Simulation summary

DFT-HSE06 gives GaAl4P4As (space group R3m) a calculated band gap of 2.08 eV.

HSE12s predicts that hexagonal Pt2Si3 (space group P6_3/mmc) (biaxially strained by +3% in the (10-10) plane) has a calculated band gap of 0.00 eV.

DFT-r2SCAN gives Mn4Co3Ni (space group Amm2) (remark: doubtful: a missing or small moment may come from starting with too little spin, or none) a lowest optical phonon at the zone centre (negative if imaginary) of 72.48 cm⁻¹.

DFT-PBEsol gives tetragonal Rh2Mo (space group I4/mmm) (remark: without LO-TO splitting) a highest zone-center phonon of 246 cm-1.

PET-OMat-S (machine-learned potential) predicts that YCoIr4 (space group Cmmm) has a volume of 16.6 Å³/atom.

PET-OMat-S (machine-learned potential) predicts that Ni2Cu2Zn (space group R-3m) (remark: without LO-TO splitting) has a highest zone-center phonon of 276 cm-1.

PET-OMat-S (machine-learned potential) gives M-carbon (C) (remark: without LO-TO splitting) a highest zone-center phonon of 1367 cm-1. Experiment gives C (diamond, Fd-3m) a highest zone-centre phonon of 1332 cm⁻¹ (single crystal, Raman).

DFT-PBEsol gives tetragonal Zn2Au5Mg (space group I4/mmm) an elastic constant C44 of 67.76 GPa, a Poisson's ratio (Hill average) of 0.393, a longitudinal speed of sound in a polycrystal of 3.533 km/s, a transverse speed of sound in a polycrystal of 1.484 km/s and an elastic Debye temperature of 197.8 K.

DFT (LDA) predicts that tetragonal ZnPd5Zr (space group P4/mmm) has a calculated band gap of 0.00 eV.

EAM (force field) predicts that Ti4MoCo (space group Cmmm) has a volume of 16.3 Å³/atom.

DFT-HSE06 gives rhombohedral AgYSTe (space group R-3m) a calculated smallest direct gap of 2.731 eV.

DFT (LDA) gives hexagonal SnPbAg2O4 (space group P-6m2) (remark: doubtful: the gap is so narrow that the bands may be crossed or inverted) a calculated band gap of 0.12 eV.

vdW-DF-cx predicts that cubic RhCaAs (space group P2_13) (at a pressure of 2 GPa) has a density of states within about 0.4 eV of the Fermi level of 0.342 states/eV per atom.

DFT-HSE06 predicts that trigonal Co4Nb2Si3 (space group P-3m1) (remark: doubtful: it includes the strain energy of another functional's geometry) has a formation energy of 0.00 eV/atom.

rVV10 gives monoclinic Zr2SSe3 (space group Cm) (remark: doubtful: it relaxed to a cell whose proportions differ from the given one's by over 8%) a formation energy of -1.09 eV/atom.

DFT-PBEsol gives orthorhombic TaGeW2Si2 (space group Amm2) (at a pressure of 10 GPa) a volume of 14.2 Å³/atom.

MACE-MPA-0 (machine-learned potential) gives rhombohedral ZnCd7SeTe7 (space group R3m) (remark: without LO-TO splitting) a highest zone-center phonon of 173 cm-1.

SevenNet-0+D3(BJ) (machine-learned potential) predicts that tetragonal antimony oxybromide (space group P4/nmm) has a volume of 19.9 Å³/atom.

DFT-HSE06 gives SrZn3Ga (space group I4mm) a density of states within about 0.2 eV of the Fermi level of 0.349 states/eV per atom.

DFT (LDA) gives rhombohedral PbHfSn2O6 (space group R3) (remark: doubtful: it includes the strain energy of another functional's geometry) a formation energy of -1.99 eV/atom.

DFT-HSE06 gives cubic AlBi3O (space group Pm-3m) a density of states within about 0.2 eV of the Fermi level of 0.569 states/eV per atom.

HSE06+D3 gives monoclinic C18H8N4O2 (space group C2/m) (at a pressure of 6 GPa) a calculated band gap of 2.39 eV.

DFT-r2SCAN gives trigonal Mn2SeTe (space group P3m1) (using the Cd2SeTe cell parameters) a bulk modulus of 31 GPa.

DFT-r2SCAN predicts that tetragonal Ag2BaAs2 (space group I4/mmm) (under uniaxial strain of +1.6% in the [001] direction, other dimensions fixed) has a reflectance at 589 nm of 38.14 %, a refractive index at 589 nm of 2.912, an extinction coefficient at 589 nm of 1.877, a refractive index at 193 nm of 1.385 and an extinction coefficient at 193 nm of 1.772.